Computed values

hafnon (HfSiO4), N–H defect pair (N_O–H_i) by PBE0 (remark: N_O–H_i(-2) is lower with its parts further apart) -> transition level above valence band (0/-2) 6.43 eV
monoclinic LaTaO4 (P21/c), interstitial H by r2SCAN with HSE06 band edges -> transition level above valence band (+1/-1) 4.11 eV, transition level below conduction band (+1/-1) 0.92 eV
ordered BeSnAs1.5P0.5 (C2, no. 5), C atom occupying a P lattice site (C_P) by r2SCAN with HSE06 band edges -> transition level above valence band (0/-1) 0.03 eV, transition level below conduction band (0/-1) 1.33 eV
Zn2WO4 (C2/c, no. 15), O-site vacancy (V_O) by HSE06 -> transition level above valence band (-1/-2) 1.40 eV, transition level below conduction band (-1/-2) 0.47 eV
alpha-Al2O3 (R-3c), Cl on O's site next to interstitial O by PBE0 -> transition level above valence band (+2/+1) 1.26 eV, transition level above valence band (+1/-1) 4.22 eV
Ac3Si2S8I (C2/c, no. 15), Si-site vacancy (V_Si) by r2SCAN+rVV10 with HSE06 band edges (remark: further charges may be stable) -> transition level above valence band (-2/-4) 2.57 eV, transition level below conduction band (-2/-4) 1.43 eV
AsSe2 (C2), As vacancy, site 4c at 0.18 0.91 0.06 by HSE06 (remark: From another starting structure this defect rearranged the whole cell, so a lower form exists, its energies are upper limits, and its levels may be wrong) -> transition level above valence band (+1/-1) 0.97 eV, transition level below conduction band (+1/-1) 0.80 eV
Cd4TeSe3 (P-43m), Se on Cd's site by HSE06 -> transition level above valence band (+2/+1) 0.13 eV, transition level below conduction band (+2/+1) 1.29 eV, transition level above valence band (+1/0) 0.33 eV, transition level below conduction band (+1/0) 1.09 eV
ordered AgGaSe0.5S1.5 (C2, no. 5), Ga on the Ag site (Ga_Ag) by HSE06 (remark: further charges may be stable) -> transition level above valence band (+2/0) 1.32 eV, transition level below conduction band (+2/0) 0.71 eV
CaMg3SiN4 (I41/a, no. 88), O atom occupying a N lattice site (O_N), Wyckoff site 16f, x = 0.09, y = 0.42, z = 0.18 by r2SCAN with HSE06 band edges -> transition level above valence band (+1/0) 3.37 eV, transition level below conduction band (+1/0) 0.34 eV, transition level above valence band (0/-1) 3.62 eV, transition level below conduction band (0/-1) 0.08 eV
ZrCuSiAs-type LaZnAsO, Se atom occupying an As lattice site (Se_As) by HSE06 -> transition level above valence band (+1/0) 1.31 eV, transition level below conduction band (+1/0) 0.00 eV
B3 AlAs, Be–vacancy defect pair (Be_Al–V_Al) by r²SCAN (remark: the host may rearrange around Be_Al–v_Al(0); Be_Al–v_Al can rearrange into a lower defect) -> transition level above valence band (0/-2) 0.72 eV